Computed values

Al3Ta in I4/mmm, D022 structure, under a constant hydrostatic tension of 2 GPa by DFT (PBEsol) => cell parameter a 3.849 Å, lattice parameter c 8.547 Å
TaB2 in P6/mmm, Cl in an interstitial position, most favorable position, Cl 1-fold coordinated by B by DFT (r2SCAN) (remark: the real crystal is probably full of vacancies, unlike this ideal one) => Bader charge on Cl -1.00 e, V_Bader(Cl) 12.1 Å³
amorphous indium-zinc oxide (1:3 In:Zn), O atom (bonded to 2 In and 2 Zn at 1.99 to 2.43 Å), melt-quench model no. 5, without defects by LAK on r2SCAN geometries (remark: such values missed their lab check; a learned potential made the glass) => ¹⁷O QCC (C_Q) -1.90 MHz
MgO in Fm-3m, Mn on Mg's site, charge +2, spin 3/2, about Oh symmetry, nucleus: Mg with 6 O at 2.06 to 2.13 Å, 3.0 Å from the atom with the most spin, mean of 12 alike by DD-PBE0 on HSE06 geometries => ²⁵Mg quadrupolar coupling constant CQ -2.03 MHz, Voronoi spin population of the atom 0.002 electrons
interstitial O near the interfaces of the HfO2/SiO2 stack on Si(110), interface 1: SiO2/top Si(110) face, depth into amorphous SiO2: 0.7 Å, bonded neighbors: 2 Si (charge 0), 2 Si (charge -2) by HISS (remark: one site in one model; shallow levels aren't counted; the defect moves or rebonds away from this site) => charge state of lowest formation energy over the whole Si band gap 0.00 e
β-Si3N4(0001) with 6.0 NH2 and 6.0 NH per nm², reaction N-H* + SiH3(NsBu2) → N-SiH3* + HNsBu2 (first ligand exchange; NsBu2 = di-sec-butylamido), 1.50 nm² cell by RPBE//r2SCAN+rVV10 (remark: r2SCAN+rVV10 missed its lab check on barriers) => forward barrier from the adsorbed state 1.44 eV, ΔETS (vs. separated reactants) 2.11 eV, reverse barrier from the adsorbed products 1.77 eV, overall barrier for reaction and desorption, taken as the largest uphill energy difference from any earlier to any later state 2.11 eV
GaAs, Ni in an interstitial position, charge state q = 0 by PBEsol (partly with r2SCAN force constants) + T-matrix (remark: not checked against measurements; rough, as an atom is too loosely held to be harmonic) => lowest-lying phonon scattering resonance frequency, phase-shift derived, sharp or broad 1.5 THz
TiSi2O6 in the amorphous state, one CO molecule, at one cell's bottleneck, in a ring of 2 Ti, 4 Si and 6 O atoms, centred 1.91 Å from the nearest atom of the undisturbed glass, closest contact O to O 2.55 Å by PBE0-D3(BJ) on r2SCAN+rVV10 geometries (remark: not checked against measurements; a learned potential made the glass) => permeation energy barrier ΔE_perm (top of the easiest pathway through the glass, with the free gas as zero) 1.02 eV